## Re4Si7 (Cm), electrons as charge carriers
HSE06 with spin–orbit coupling results
Seebeck coefficient α for a doping density of 1e+18/cm³ at 300 K: -431 uV/K
Seebeck coefficient α for a doping density of 1e+19/cm³ at 300 K: -247 uV/K
Seebeck coefficient α for a doping density of 1e+20/cm³ at 300 K: -106 uV/K
Seebeck coefficient α for a doping density of 1e+21/cm³ at 300 K: -17 uV/K

## In2GeTe4 (I-4), holes in the valence band
HSE06 with spin–orbit coupling results
Seebeck coefficient α for a doping density of 1e+18/cm³ at 300 K: 593 uV/K
Seebeck coefficient α for a doping density of 1e+19/cm³ at 300 K: 398 uV/K
Seebeck coefficient α for a doping density of 1e+20/cm³ at 300 K: 220 uV/K
Seebeck coefficient α for a doping density of 1e+21/cm³ at 300 K: 64 uV/K

## K2Au2SnS4 (P-1), electrons as charge carriers
r2SCAN with spin–orbit coupling results
Seebeck coefficient α for a doping density of 1e+18/cm³ at 300 K: -410 uV/K
Seebeck coefficient α for a doping density of 1e+19/cm³ at 300 K: -219 uV/K
Seebeck coefficient α for a doping density of 1e+20/cm³ at 300 K: -72 uV/K
Seebeck coefficient α for a doping density of 1e+21/cm³ at 300 K: -43 uV/K

## CaSn(AsO4)2 (C2/m), electrons as charge carriers
HSE06 with spin–orbit coupling results
Seebeck coefficient α for a doping density of 1e+18/cm³ at 300 K: -393 uV/K
Seebeck coefficient α for a doping density of 1e+19/cm³ at 300 K: -203 uV/K
Seebeck coefficient α for a doping density of 1e+20/cm³ at 300 K: -64 uV/K

## Ba4Bi3SbO12 (C2/m), electrons as charge carriers
r2SCAN with spin–orbit coupling results
remark: The undoped crystal's own electrons and holes change the coefficient by 10 μV/K or more up to 10¹⁸ per cm³ at 900 K, and the second set's often at heavier doping and lower temperature too. Those values hang on the gap, and on giving electrons and holes the same relaxation time. r2SCAN usually makes a gap too narrow. HSE06 gives these bands a gap of 1.33 eV
Seebeck coefficient α for a doping density of 1e+18/cm³ at 300 K: -418 uV/K
Seebeck coefficient α for a doping density of 1e+19/cm³ at 300 K: -232 uV/K
Seebeck coefficient α for a doping density of 1e+20/cm³ at 300 K: -117 uV/K
Seebeck coefficient α for a doping density of 1e+21/cm³ at 300 K: -38 uV/K

## GeSe (germanium selenide) (R-3m), electrons as charge carriers
r2SCAN with spin–orbit coupling results
remark: The undoped crystal's own electrons and holes change the coefficient by 10 μV/K or more up to 10¹⁹ per cm³ at 300 K, up to 10²⁰ at 600 K and up to 10²⁰ at 900 K, and the second set's often at heavier doping and lower temperature too. Those values hang on the gap, and on giving electrons and holes the same relaxation time. r2SCAN usually makes a gap too narrow. HSE06 gives these bands a gap of 0.23 eV
Seebeck coefficient α for a doping density of 1e+18/cm³ at 300 K: -180 uV/K
Seebeck coefficient α for a doping density of 1e+19/cm³ at 300 K: -275 uV/K
Seebeck coefficient α for a doping density of 1e+20/cm³ at 300 K: -125 uV/K
Seebeck coefficient α for a doping density of 1e+21/cm³ at 300 K: -36 uV/K

## CaPb3 (Pm-3m), electrons
r2SCAN with spin–orbit coupling results
remark: The undoped crystal's own electrons and holes change the coefficient by 10 μV/K or more up to 10²⁰ per cm³ at 300 K, up to 10²¹ at 600 K and up to 10²¹ at 900 K, and the second set's often at heavier doping and lower temperature too. Those values hang on the overlap, and on giving electrons and holes the same relaxation time. r2SCAN can close a real gap. HSE06 gives these bands no gap
Seebeck coefficient α for a doping density of 1e+18/cm³ at 300 K: -16 uV/K
Seebeck coefficient α for a doping density of 1e+19/cm³ at 300 K: -16 uV/K
Seebeck coefficient α for a doping density of 1e+20/cm³ at 300 K: -18 uV/K
Seebeck coefficient α for a doping density of 1e+21/cm³ at 300 K: -34 uV/K

## LaCuS2 (P21/c), holes in the valence band
HSE06 with spin–orbit coupling results
Seebeck coefficient α for a doping density of 1e+18/cm³ at 300 K: 445 uV/K
Seebeck coefficient α for a doping density of 1e+19/cm³ at 300 K: 251 uV/K
Seebeck coefficient α for a doping density of 1e+20/cm³ at 300 K: 94 uV/K
Seebeck coefficient α for a doping density of 1e+21/cm³ at 300 K: 42 uV/K

## SrNi2S4 (P21/m), electrons as charge carriers
r2SCAN with spin–orbit coupling results
remark: The undoped crystal's own electrons and holes change the coefficient by 10 μV/K or more up to 10¹⁸ per cm³ at 600 K and up to 10¹⁹ at 900 K, and the second set's often at heavier doping and lower temperature too. Those values hang on the gap, and on giving electrons and holes the same relaxation time. r2SCAN usually makes a gap too narrow
Seebeck coefficient α for a doping density of 1e+18/cm³ at 300 K: -514 uV/K
Seebeck coefficient α for a doping density of 1e+19/cm³ at 300 K: -317 uV/K
Seebeck coefficient α for a doping density of 1e+20/cm³ at 300 K: -133 uV/K
Seebeck coefficient α for a doping density of 1e+21/cm³ at 300 K: -31 uV/K

## BiGa2S4 (P4/nnc), electrons as charge carriers
HSE06 with spin–orbit coupling results
Seebeck coefficient α for a doping density of 1e+18/cm³ at 300 K: -662 uV/K
Seebeck coefficient α for a doping density of 1e+19/cm³ at 300 K: -463 uV/K
Seebeck coefficient α for a doping density of 1e+20/cm³ at 300 K: -263 uV/K
Seebeck coefficient α for a doping density of 1e+21/cm³ at 300 K: -56 uV/K

## AgCu2AsS4 (I-42m), holes in the valence band
r2SCAN with spin–orbit coupling results
remark: The undoped crystal's own electrons and holes change the coefficient by 10 μV/K or more up to 10¹⁹ per cm³ at 600 K and up to 10²⁰ at 900 K, and the second set's often at heavier doping and lower temperature too. Those values hang on the gap, and on giving electrons and holes the same relaxation time. r2SCAN usually makes a gap too narrow. HSE06 gives these bands a gap of 1.21 eV
Seebeck coefficient α for a doping density of 1e+18/cm³ at 300 K: 498 uV/K
Seebeck coefficient α for a doping density of 1e+19/cm³ at 300 K: 314 uV/K
Seebeck coefficient α for a doping density of 1e+20/cm³ at 300 K: 172 uV/K
Seebeck coefficient α for a doping density of 1e+21/cm³ at 300 K: 75 uV/K

## WMo2Te2Se4 (P3m1), holes in the valence band
r2SCAN with spin–orbit coupling results
remark: The undoped crystal's own electrons and holes change the coefficient by 10 μV/K or more up to 10¹⁹ per cm³ at 600 K and up to 10²⁰ at 900 K, and the second set's often at heavier doping and lower temperature too. Those values, of which some even have their sign reversed, hang on the gap, and on giving electrons and holes the same relaxation time. r2SCAN usually makes a gap too narrow. HSE06 gives these bands a gap of 0.69 eV
Seebeck coefficient α for a doping density of 1e+18/cm³ at 300 K: 600 uV/K
Seebeck coefficient α for a doping density of 1e+19/cm³ at 300 K: 403 uV/K
Seebeck coefficient α for a doping density of 1e+20/cm³ at 300 K: 210 uV/K
Seebeck coefficient α for a doping density of 1e+21/cm³ at 300 K: 40 uV/K